Simulation summary

crystal, symmetry, case, method, remark, result
strontium lanthanum iron oxide SrLaFe2O5, "P4/mmm, tetragonal", -, N12, -, density of states within about 0.2 eV of the Fermi energy 0.509 states/eV per atom; spin polarization near the Fermi level -30.86 %; max. atomic spin moment ms 2.620 μB
CoAl2 intermetallic, "I4/mmm, tetragonal", -, r²SCAN+SOC, "doubtful: a missing or small moment may come from starting with too little spin, or none", density of states within about 0.2 eV of the Fermi energy 0.516 states/eV per atom
CrNi3 intermetallic, "Pmmm, orthorhombic", "+1.5% biaxial strain in (001), no Poisson relaxation", LDA, -, "density of states within about 0.2 eV of the Fermi energy 1.278 states/eV per atom; avg. Fermi velocity vF 2.516 10⁵ m/s; max. atomic spin moment ms 0.001 μB; elastic strain energy 9.208 meV/atom; average in-plane normal stress (+ tensile, − compressive) 9.489 GPa"
PdPtNi4B2, Amm2, "+1.6% biaxial strain in the (001) plane, other dimensions held", OFR2, -, density of states within about 0.2 eV of the Fermi energy 0.680 states/eV per atom